{"compound": "amorphous InGaZnO4 quenched at 270 K/ps", "system": "Zn atom (bonded to 4 O; 2.63 Å from the defect) at an O vacancy holding one H (charge +1; as H on metal; the missing O was bonded to 1 In, 1 Ga and 2 Zn; nearest metals Ga at 1.9 Å, Zn at 2.0 Å, In at 2.1 Å, Zn at 2.6 Å and Ga at 3.5 Å)", "method": "r²SCAN", "remark": "such values missed their lab check; a learned potential made the glass", "⁶⁷Zn quadrupole coupling C_Q (eQV_zz/h) [MHz]": 29.1, "electric field gradient asymmetry parameter": 0.61}